With optB88-vdW//rev-vdW-DF2, we obtain for the reaction CO* → C* + O* on Mo/N-terminated β-Mo2N(001) (remark: the same calculation in rev-vdW-DF2 missed its lab check) an activation barrier from the adsorbed reactant of 1.05 eV and an energy of the transition state relative to the gas-phase reactant of -0.88 eV.

With r2SCAN+rVV10, we obtain for SiMe3Cl adsorbed on bare Ru(0001) (coverage 0.99 per nm², intact) (remark: at best metastable, as a reacted form is lower in r2SCAN+rVV10) a shortest bond from adsorbate Cl to surface Ru of 2.54 Å, a largest change in Si-Cl bond length on adsorption of 0.062 Å and a largest change in Si-C bond length on adsorption of -0.010 Å.

Calculations on polar orthorhombic (Pca21) HfO<sub>2</sub> with Ca on 3.12% of the cation sites and compensating vacancies on 1.56% of the O sites (no applied stress, one SQS realization with cell contents Hf<sub>31</sub>CaO<sub>63</sub>) with GGA-PBEsol (remark: not checked against measurements) yield a calculated band gap (counting any defect levels) of 3.65 eV.

With transition-state theory on optB88-vdW//r2SCAN+rVV10, we obtain for the reaction [C5H4N]* + Hf(NMe2)4 → NMe2* + [C5H4N]Hf(NMe2)3* (Hf(NMe2)4 = tetrakis(dimethylamido)hafnium) at a full inhibitor layer of pyridine (bound by pyridine → C5H4N* + ½ H2; 4.7 per nm²), less one molecule per cell, on pristine Cu(111) (1.48 nm² supercell, gas pressure 10 Pa) (remark: not checked against measurements; from a constrained structure, not a true saddle; the final products' energy is unknown; with estimated vibrations) a log10 of the net rate per site in s⁻¹, ignoring competing reactions (150 °C) of -13.8, a log10 of the net rate per site in s⁻¹, ignoring competing reactions (250 °C) of -12.2 and a log10 of the net rate per site in s⁻¹, ignoring competing reactions (350 °C) of -11.1.

Calculations on a shorted Hf<sub>0.5</sub>Zr<sub>0.5</sub>O<sub>2</sub>-based FeCAP (Pca21 phase, (111) orientation) with Pt(111) electrodes (6 cation planes thick, ordered alloy, fcc Pt strained to fit the film, abrupt single-domain model, polarization counted from cubic fluorite, polarized from bottom to top, with one O vacancy just above cation plane 1 from the bottom (by its place in the cubic fluorite), on a site that is fourfold in the bulk, one per 45 Å², neutral cell, planes counted from the interface that the polarization points away from) with r2SCAN+rVV10 (remark: not checked against measurements; an electrode reconstructed) yield a mean cation Bader charge in cation plane 1 of 2.57 e, a mean cation Bader charge in cation plane 2 of 2.66 e, a mean cation Bader charge in cation plane 3 of 2.67 e, a mean cation Bader charge in cation plane 4 of 2.67 e, a mean cation Bader charge in cation plane 5 of 2.67 e and a mean cation Bader charge in cation plane 6 of 2.58 e.

Calculations on the B<sub>Si</sub>–V<sub>O</sub> pair in sinoite (disilicon dinitride oxide) (charge -1, atom: Si with 3 N at 1.84 to 1.86 Å, 1.3 Å from the defect) with r2SCAN ΔSCF (remark: such values missed their lab check; the frozen core may make Si's shifts 10 to 20% too large) yield a core-level Si 2p binding-energy shift (relative to the perfect crystal) of -2.76 eV, an initial-state part of the Si 2p shift (relative to the perfect crystal) of -2.31 eV and a final-state (screening) part of the Si 2p shift (relative to the perfect crystal) of -0.45 eV.

With r2SCAN + Landauer transport, we obtain for interstitial C atom at the asymmetric Σ75 interface joining (3 -4 0) and (2 -11 10) faces of fcc Ir grains, 52.2° misorientation (rank 3 among 160 sites, lowest MLIP energy first, solute density 0.9 nm⁻²) (remark: this method missed its lab check on pure metals' clean boundaries) a specific resistance added to the clean boundary's of 0.002 fΩ m², a specific resistance of 0.589 fΩ m², a mean electron reflection probability (incident from the (3 -4 0) grain) of 54.7 %, a mean electron reflection probability (incident from the (2 -11 10) grain) of 54.0 % and a Landauer conductance per area of 0.9236 ×10¹⁵ S/m².

Calculations on the B<sub>Ga</sub>–V<sub>Ga</sub> pair in alpha-gallium nitride (charge 0, spin 3/2, about C1 symmetry, nucleus: B with 4 N at 1.60 to 1.66 Å, part of the defect, 1.6 Å from the atom with the most spin) with r2SCAN on HSE06 geometries yield a quadrupole coupling eQVzz/h of ¹¹B of -0.25 MHz and a net spin on the atom (in its Voronoi cell) of -0.015 electrons.

With r²SCAN, we obtain for the C<sub>Al</sub>–V<sub>O</sub> pair in sapphire (alumina) (charge +3, atom: C with 3 O at 1.29 to 1.30 Å, part of the defect) a Bader charge of C (ground state) of 2.32 e.

With ωB97M-V//ωB97X-D3(BJ), we obtain for the product complex of the gas-phase reaction Ru(C2H5)Cp(CO)2 + SiH(NH2)3 → RuH(C2H5)(CO)2 + Si(NH2)3(cyclo[CHCHCHCHCH]) (singlet; second reactant: a molecular model of a hydride on nitride; surface modeled: silicon nitride) (remark: not checked against measurements) an enthalpy at 298 K relative to the separated reactants of 100.2 kJ/mol.

With HSE06-D3(BJ)//r2SCAN+rVV10, we obtain for H2 adsorbed on amorphous Ta<sub>2</sub>O<sub>5</sub> surface with 4.7 OH groups per nm² after bis(ethylcyclopentadienyl)ruthenium reacts with O-H* to form O-Ru(EtCp)* and release ethylcyclopentadiene (supercell area of 1.27 nm²) (remark: not checked against measurements; one patch of a glass that a learned potential made; the adsorbed molecule has a nearly broken bond; the slab has a lower form) a molecular adsorption energy (negative if bound) of -0.52 eV.

Calculations on an inhibitor layer of (dimethylamino)trimethylsilane (bound by SiMe3(NMe2) + H* → SiC3H9* + C2H7N) on a-TiO<sub>2</sub> with an OH site density of 4.1 sites/nm² (supercell area of 1.46 nm²) with r2SCAN+rVV10 (remark: this method missed its lab check on layers' densities and losses; one patch of a glass that a learned potential made) yield a saturation coverage (until sites run out or further molecules gain over 0.7 eV less than the first) of 3.4 molecules per nm².